surface reaction CH3OH* → CH3O* + H* over Ir(111) in the presence of 1.9 adsorbed acac groups per nm², 1.61 nm² cell, acac: acetylacetonate
functional: RPBE//rev-vdW-DF2
remark: the barrier may be too high, as the path starts above the reactants' lowest state; any barrier to entering the layer is left out
transition-state energy referenced to the vapour-phase reactant: 0.71 eV

dissociation of adsorbed MoO2I2 into adsorbed MoO2I and I on CO-precovered Mo(321) (7.2 CO per nm²), surface cell area 1.11 nm²
functional: RPBE//rev-vdW-DF2
remark: the saddle has no imaginary mode on a rigid slab; the surface itself rearranges; the layer rearranges into a higher form than its reference, and a lower one may exist
transition-state energy referenced to the vapour-phase reactant: -2.02 eV
change in transition-state energy from the clean surface, with both energies relative to the gas: 2.64 eV

reaction Ru(hfac)2(CO)2* → Ru(CF3C(O)CC(CF3)O)(hfac)(CO)2* + H* on Ru(0001) precovered with 0.6 hfac per nm², 1.59 nm² cell, hfac: hexafluoroacetylacetonate
functional: optB88-vdW//rev-vdW-DF2
remark: the same calculation in rev-vdW-DF2 missed its lab check on clean surfaces' barriers; any barrier to entering the layer is left out
transition-state energy referenced to the vapour-phase reactant: -2.60 eV

step Rh(acac)(CO)2* → Rh(CH3C(O)CHC(CH2)O)(CO)2* + H* on the (211) surface of rhodium precovered with 5.6 Al atoms per square nanometre, 1.78 nm² cell, acac: acetylacetonate
functional: r²SCAN+rVV10//rev-vdW-DF2
remark: the same calculation in rev-vdW-DF2 missed its lab check on clean surfaces' barriers; the slab's lower magnetic state isn't used
transition-state energy referenced to the vapour-phase reactant: -4.89 eV